First-principles data

According to rev-vdW-DF2, orthorhombic tin selenide in Pnma, no. 62 (under biaxial strain of -0.8% in the (100) plane) has an E_strained − E_unstrained of 0.954 meV atom⁻¹ and a ⟨σ_∥⟩ (tension positive) of -0.681 GPa. According to PET-OMat-S (machine-learned potential), monoclinic Ru3MnO8 in C2/m, no. 12 (under biaxial strain of +1.5% in the (001) plane) has an E_strained − E_unstrained of 4.128 meV atom⁻¹ and a ⟨σ_∥⟩ (tension positive) of 4.068 GPa. At the PET-OMat-S (machine-learned potential) level, MgCdS2 in P3m1 (+3% uniaxial strain along [11-20]) shows an E_strained − E_unstrained of 3.428 meV atom⁻¹ and a σ (uniaxial, tension positive) of 1.483 GPa. At the DFT (LDA) level, rhombohedral GeSnSSe in R3m, no. 160 (under biaxial strain of -2% in the (0001) plane) shows an E_strained − E_unstrained of 5.471 meV atom⁻¹ and a ⟨σ_∥⟩ (tension positive) of -1.962 GPa. At the DFT-PBEsol level, monoclinic LaBrCl2 in Pm, no. 6 (+3% axial strain along [100] at fixed cross-section) shows an E_strained − E_unstrained of 3.336 meV atom⁻¹ and a σ (uniaxial, tension positive) of 1.269 GPa. At the PET-MAD-S 1.6 (machine-learned potential) level, hexagonal CaCuP in P63/mmc, no. 194 (under biaxial strain of +0.75% in the (0001) plane) shows an E_strained − E_unstrained of 1.288 meV atom⁻¹ and a ⟨σ_∥⟩ (tension positive) of 1.493 GPa. According to PET-OMat-S (machine-learned potential), monoclinic In3GaSbAs3 in Pm, no. 6 (under biaxial strain of -1.5% in the (001) plane) has an E_strained − E_unstrained of 3.872 meV atom⁻¹ and a ⟨σ_∥⟩ (tension positive) of -1.360 GPa. According to GFN1-xTB (tight binding), orthorhombic ordered Sn0.5Ge0.5 in Imm2, no. 44 (under biaxial strain of -0.5% in the (001) plane) has an E_strained − E_unstrained of 0.343 meV atom⁻¹ and a ⟨σ_∥⟩ (tension positive) of -0.415 GPa.